Compound, System, Theory, Remark, "dE_f/dε_∥ ((001) biaxial strain, tension positive, charge state -1, E_F = E_VBM) [meV/%]", "dE_f/dε for uniaxial stress ∥ [100] (ε > 0 in tension, q = -1, E_F = E_VBM, min. over orientations) [meV/%]", "max ∂E_form/∂ε for [100] uniaxial stress, tension positive, maximum taken over orientations, charge state q = -1, ε_F = VBM [meV/%]"
alpha-Al2O3, "Al vacancy defect adjacent to a substitutional Hf impurity at the Al site, ground-state structure at each charge state q", r2SCAN, the supercell may bias an open shell's anisotropy; not checked against measurements, -278, -131, -34